DFT results

At the RPA@r²SCAN level, CsRbSiH6 [F-43m] shows an enthalpy of mixing ΔH_mix from the Fm-3m end members Cs2SiH6 and Rb2SiH6 of 6.252 meV atom⁻¹.